Calculated properties

Task: estimate the HSE06 hybrid DFT result for rhombohedral Au2InSn [R-3m].
Answer: calculated band gap Eg 0.00 eV

Task: estimate the LDA+U result for tetragonal GdSc2ZnN [P4/mmm] (at p = 7.5 GPa).
Answer: calculated band gap Eg 0.00 eV

Q: What does HSE06 hybrid DFT give for orthorhombic Pd3Cu3Ga2 [Pmmm]?
A: The calculated band gap Eg is 0.00 eV.

Task: estimate the HSE06 hybrid DFT result for Mg2Hg2ZnSe5 [Imm2].
Answer: calculated band gap Eg 1.61 eV